Simulation summary

## bare Ir(111) versus amorphous SiO2 with 4.1 OH per nm², initial uptake of RuO4 with no inhibitor, precursor at 10 Pa
transition-state theory on rev-vdW-DF2//r2SCAN+rVV10 (no better than guessing on published processes) results
remark: this method missed its lab check on sticking probabilities; first steps on ideal surfaces, not a film's selectivity; one patch of a glass that a learned potential made; the limits are for a further step that takes 1 s or no time; the slab has a lower form; this approach missed its lab check on selectivity; uptake on Ir(111) may be too high
log10 uptake-rate ratio, Ir(111) over SiO2, at 150 °C (lower bound): 12.2
log10 uptake-rate ratio, Ir(111) over SiO2, at 250 °C (lower bound): 10.7
log10 uptake-rate ratio, Ir(111) over SiO2, at 350 °C (lower bound): 9.6
maximum log10 ratio of uptake rates, Ir(111) over SiO2, at 150 °C (upper bound): 24.7
maximum log10 ratio of uptake rates, Ir(111) over SiO2, at 250 °C (upper bound): 23.1
maximum log10 ratio of uptake rates, Ir(111) over SiO2, at 350 °C (upper bound): 21.9